elementary step RuO(OH)* + H* → RuO* + H2O* on Ru(10-11) | rev-vdW-DF2 (remark: this method missed its lab check; the saddle is only one stage's, and another may be higher; DFT didn't follow the whole path) | ΔE‡ from the separately adsorbed reactants 1.20 eV
the gas-phase reaction MoHCl3(NCMe)2 → MoCl2(NCMe)2 + HCl, NCMe: acetonitrile | CCSD(T)//PBE0-D3(BJ) (remark: not checked against measurements) | 298 K reaction enthalpy 87.7 kJ/mol
dissociation step *CCHCHC(C)C → *CCHCHCC + *C on the (211) facet of Ir | RPBE//rev-vdW-DF2 | activation energy (Ea) relative to the adsorbed reactant state 1.50 eV
amorphous In-Zn oxide (In:Zn = 1:1), O atom (bonded to 2 In and 2 Zn; 3.52 Å from the defect) at interstitial H (charge -1; as H on metal; nearest metals In at 2.0 Å, In at 2.0 Å, Zn at 2.8 Å, In at 2.9 Å and In at 3.8 Å) | r2SCAN meta-GGA (remark: not checked against measurements; a learned potential made the glass; usually not the lowest form at this charge; without the cell's charged background, about 0.2 eV higher per unit of positive charge; with the core hole its sign may differ) | initial-state O 1s core-level binding energy shift relative to the O average in the defect-free film 0.00 eV | initial-state ΔBE(O 1s) vs. the same atom without the defect 0.04 eV
hydroxylated m-HfO2(-111) with 2.3 terminal and 2.3 bridging OH groups per nm², reaction O-H* + (O)2Hf(C5H5)(NMe2)* → (O)3Hf(C5H5)* + HNMe2 (later ligand exchange; following O-H* + HfCp(NMe2)3 → O-Hf(C5H5)(NMe2)2* + HNMe2 and then O-H* + O-Hf(C5H5)(NMe2)2* → (O)2Hf(C5H5)(NMe2)* + HNMe2; the grafted Hf is bonded to three O of the surface), 1.31 nm² supercell | r2SCAN+rVV10 (remark: this method missed its lab check on barriers) | activation energy 1.35 eV | reverse reaction barrier relative to the adsorbed product state 1.25 eV | overall activation energy, largest rise from any state to a later one, with desorption included 1.47 eV
surface dissociation step AlH2Cl* + * → AlH2* + Cl* on Al/Rh-terminated RhAl(110) | rev-vdW-DF2 (remark: this method puts whole depositions too far uphill) | energy change of the surface reaction, each species adsorbed on its own 0.57 eV
non-crystalline InGaZnO4, Zn atom (with a share of the trapped electrons; neighbours O at 1.87 and 2.07 Å; H at 2.20 Å; nearest metal Ga at 2.32 Å; 1.87 Å from the defect) at an O vacancy holding one H (charge -1; as H on metal; the missing O was bonded to 1 Ga and 2 Zn; nearest metals Zn at 1.9 Å, Ga at 2.0 Å, Zn at 2.1 Å, Ga at 2.6 Å and Zn at 2.9 Å) | r2SCAN meta-GGA (remark: such values missed their lab check; a learned potential made the glass; metals trap two of the electrons, and in HSE06 such forms are almost never as stable as charge +1; includes a lasting rearrangement of the glass; the sign means little, as η is near 1) | C_Q(⁶⁷Zn) -43.5 MHz | asymmetry parameter η of the electric field gradient tensor 0.98
DEZn adsorbed on clean Al(111), molecular adsorption, coverage 0.91 nm⁻² | r2SCAN+rVV10 (remark: at best metastable, as a reacted form is lower in r2SCAN+rVV10) | E_def(surface) 0.01 eV | E_def(adsorbate) 0.81 eV | interaction energy (E_int) of the distorted fragments, adsorbate and surface -1.58 eV | nonlocal vdW term of the adsorption energy -0.38 eV
one Pd adatom on freestanding intact graphene with the in-plane lattice expanded by 2% biaxially | HSE06+rVV10 on r2SCAN+rVV10 geometries (remark: not checked against measurements) | barrier to cross the sheet from its landing position 11.01 eV
SiH3Cl surface species on a NbSi2(10-12) slab with silicon termination | rev-vdW-DF2 (remark: some starts fell apart, so it may be short-lived) | ΔZPVE on adsorption -0.02 eV | net QTAIM charge on the adsorbate -0.58 e | change in work function due to adsorption of one adsorbate per 1.53 nm² 0.06 eV | highest-frequency harmonic mode of the adsorbate 2128 cm-1
SiCl2N(CH3)2 surface species on a CoSi2(111) slab with silicon termination | rev-vdW-DF2 (remark: this method missed its lab check) | formation energy with gas-phase CH4, NH3, SiH4, HCl and H2 molecules as reference -1.89 eV
gas-phase reaction SiH2F2 → SiHF + HF | ωB97M-V//PBE0-D3(BJ) (remark: not checked against measurements) | ΔHr(T = 298 K) 332.6 kJ/mol